{"formula": "BaAgGa3(100) slab", "sg": "I4mm", "case": "9.0 Å thin film", "xc": "r²SCAN+D3(BJ)-ATM", "work function [eV]": 3.4}
{"formula": "Sc6IrTeSe", "sg": "P-62c", "xc": "PBEsol", "ΔEf [eV atom⁻¹]": -0.9}